First-principles data

With r2SCAN + T-matrix and Boltzmann transport, we obtain for an aluminum-on-carbon substitution (Al_{C}) in 4H-SiC (space group P63mc) (4H polytype, hexagonal (h) C site, charge +4, 1 unpaired electron, Al relaxed off the site, like an interstitial beside a vacancy, no free-carrier scattering, 1e20 defects/cm³, averaged over directions) (remark: this method missed its lab check on dopants that give free carriers; the defect's scattering is probably a little low; leaves out scattering by the defect's spin or reorientation; rough, as its electronic state depends on the k-points) a lattice thermal conductivity (T = 300 K, boundary mean free path Λ_b = 20 nm) of 20.3 W/(m·K), a lattice thermal conductivity (T = 300 K, boundary mean free path Λ_b = 100 nm) of 36.6 W/(m·K) and a lattice thermal conductivity (T = 300 K, boundary mean free path Λ_b = 1000 nm) of 57.4 W/(m·K).
Calculations on an arsenic-on-oxygen substitution (As_{O}) in bixbyite In2O3 (space group Ia-3) (net spin 0 μB at charge +5 and 1 μB at charge +4, in a metastable form at charge +5) with DD-r2SCAN (remark: it has rearranged away from the named sites; one charge is never the lowest (negative U); an unsure charge correction) yield a mass-weighted lattice relaxation ΔQ between the +5 and +4 charge states of 8.62 amu^½ Å and a maximum displacement of any atom between the q = +5 and q = +4 geometries of 1.17 Å.
Calculations on the etch step *GaF + HF(g) → *GaF-F + H (on 1 As) (HF splitting its H-F bond; once the site has reacted with 1 HF) on pristine GaAs(110) (1.35 nm² cell) with rev-vdW-DF2//r2SCAN+rVV10 (remark: not checked against measurements; a higher saddle may lie on the way; the saddle covers only a later part of the step) yield an intrinsic activation barrier (referenced to the adsorbed reactants) of 0.73 eV and an E_TS (relative to separated reactants) of -0.11 eV.
Calculations on a Zn atom (bonded to 5 O; to 4 O without the defect; 3.48 Å from the defect) at an O vacancy (charge 0; the missing O was bonded to 2 Ga and 1 Zn; nearest metals Zn at 1.5 Å, Ga at 1.6 Å, Ga at 2.5 Å, Zn at 3.0 Å and Ga at 3.3 Å) in gallium zinc oxide (amorphous, 1 Ga per 1 Zn) with LAK on r2SCAN geometries (remark: such values missed their lab check; a learned potential made the glass) yield a QCC C_Q for Zn-67 of -27.0 MHz.
With r2SCAN+rVV10, we obtain for BCl3(ads) on bare β-phase Si3N4(10-10) (coverage 0.76 per nm², intact) (remark: not checked against measurements; at best metastable, as a reacted form is lower in r2SCAN+rVV10; a bond of the surface opens) an E_slab+ads − E_slab − E_ads,free of -1.16 eV.
Calculations on iron in an interstitial position (Fe_{i}) in Ge (neutral, 2 unpaired electrons, 1e20 defects/cm³) with r2SCAN + T-matrix and Boltzmann transport (remark: this method missed its lab check; leaves out scattering by the defect's spin or reorientation; sensitive to a small gap between the defect's levels) yield a lattice thermal conductivity κ_L at 300 K with the defect modeled as a massless force-constant perturbation of 46.8 W/(m·K).
Calculations on crystalline GaAlAs2 (P-4m2) with 3.4×10²⁰ cm⁻³ of Be impurities at 3.12% Ga-site occupancy (ordered alloy, periodic array of neutral dopants, at the undoped r2SCAN lattice, no spin-orbit coupling) with r²SCAN (remark: not checked against measurements) yield a shift of the lowest split CBM level upon doping of 0.032 eV, a spectral weight of the lowest sublevel of the split CBM of 91 %, a ΔE_C on doping, 2nd-lowest sublevel of the split edge of 0.120 eV and a spectral weight of the second-lowest level of the split conduction band edge of 7 %.
With LAK on r2SCAN geometries, we obtain for a Zn atom (bonded to 4 O; 3.20 Å from the defect) at an O vacancy (charge +2; the missing O was bonded to 2 In and 1 Ga; nearest metals In at 2.2 Å, Ga at 2.8 Å, In at 3.0 Å, Zn at 3.2 Å and Ga at 3.3 Å) in amorphous In-Ga-Zn-O (In:Ga:Zn = 1:3:2) (remark: such values missed their lab check; a learned potential made the glass) a QCC C_Q for Zn-67 of 31.1 MHz.